{"formula": "CoNiGeSi", "sg": "Pmm2", "case": "Cu substituting for Ni (CuNi), 25% Cu", "xc": "PBEsol", "lattice constant a [Å]": 3.176, "lattice constant b [Å]": 3.175, "lattice constant c [Å]": 4.748, "mean distance from the doped site to its 6 nearest neighbours [Å]": 2.436, "change in volume per atom [%]": 1.272}
{"formula": "ordered ZrGa0.25Al0.75", "sg": "Pmmm", "xc": "AM05", "density of states within about 0.4 eV of the Fermi level [states/eV per atom]": 0.718}
{"formula": "ordered InAs0.5Sb0.5", "sg": "P3m1", "xc": "PBEsol", "volume [Å³ per atom]": 31}
{"formula": "Ti3SnS8", "sg": "P-3m1", "xc": "PBE+rVV10L", "density of states within about 0.4 eV of the Fermi level [states/eV per atom]": 0.208}
{"formula": "IrCoSi4 (11-20) surface", "sg": "R-3m", "case": "3.9 Å film", "xc": "PBE", "surface energy [J/m²]": 1.4}
{"formula": "Si2Ge5C", "sg": "P-42m", "xc": "r2SCAN", "density of states within about 0.4 eV of the Fermi level [states/eV per atom]": 0.068, "shear modulus (Hill average) [GPa]": 66.70, "Young's modulus (Hill average) [GPa]": 161.7, "energy of mixing from Si3Ge5 and Ge5C3 in the P-43m structure [meV/atom]": 103.1, "Poisson's ratio (Hill average)": 0.212, "Vickers hardness (empirical estimate) [GPa]": 10.07}
{"formula": "WMoO6", "sg": "Amm2", "case": "sheet, 2 layers", "xc": "LDA", "remark": "doubtful", "work function [eV]": 8.3}
{"formula": "PtCuAl3 (11-20) surface", "sg": "P3m1", "case": "4.2 Å film", "xc": "PBEsol", "mean distance to the nearest neighbour [Å]": 2.502, "distance between the film's outermost nuclei [Å]": 2.231, "shortest distance between two atoms [Å]": 2.487}
{"formula": "MgPb3I8", "sg": "P2/m", "case": "sheet, 2 layers", "xc": "PBE+D3(BJ)", "mean distance to the nearest neighbour [Å]": 3.105, "height between the outermost atoms [Å]": 10.94, "mean spacing of the layers [Å]": 6.959}
{"formula": "Si2GeS6", "sg": "C2", "xc": "PET-OMAD-S+D3(BJ) (machine-learned potential)", "transverse speed of sound in a polycrystal [km/s]": 2.343, "elastic Debye temperature [K]": 285.8}
{"formula": "InGaAl2P4", "sg": "Pm", "case": "Sn substituting for In (SnIn), 1 in 4", "xc": "PBE", "remark": "doubtful", "substitution energy [eV]": 1.0}
{"formula": "hexagonal diamond Sn (0001) surface", "sg": "P6_3/mmc", "case": "15.2 Å film, hydrogen-capped", "xc": "PBEsol", "work function [eV]": 4.4}
{"formula": "Tl3AsSe3", "sg": "R3m", "case": "neutral Se vacancy, 28-atom cell", "xc": "r2SCAN", "mean outward shift of the defect site's first shell of neighbours [Å]": -0.145, "largest shift of a host atom [Å]": 0.462}
{"formula": "NaLi2F3", "sg": "P2_1/m", "case": "Mg substituting for Na (MgNa), 1 in 4", "xc": "PBEsol", "lattice constant a [Å]": 5.227, "lattice constant b [Å]": 3.082, "lattice constant c [Å]": 7.814, "mean distance from the doped site to its 6 nearest neighbours [Å]": 2.006, "change in volume per atom [%]": 8.666}
{"formula": "ZnO", "case": "(110) film, about 10 Å thick, with Ni for the outermost Zn", "xc": "PBE", "electron affinity [eV]": 5.0}
{"formula": "ScNbS4", "sg": "P2/m", "case": "sheet, 3 layers", "xc": "PBE+D3(BJ)", "mean distance to the nearest neighbour [Å]": 2.459, "height between the outermost atoms [Å]": 14.12, "mean spacing of the layers [Å]": 5.598}